Q: What does SevenNet-l3i5 (machine-learned potential) give for Ti4Cr3N7 (space group C2/m) (remark: without LO-TO splitting)?
A: The top optical phonon is 521 cm⁻¹.

Q: What does DFT-PBE give for NaAgClI (space group R3m) (at 2 GPa) (remark: without LO-TO splitting)?
A: The top optical phonon is 161 cm⁻¹.

Q: What does DFT-PBE give for B2 LaZn (under biaxial strain of -3% in the (111) plane, other dimensions fixed) (remark: without LO-TO splitting)?
A: The top optical phonon is 134 cm⁻¹.

Task: estimate the MACE-MPA-0 (machine-learned potential) result for Y₂CO (space group R3̄m) (remark: without LO-TO splitting).
Answer: top optical phonon 511 cm⁻¹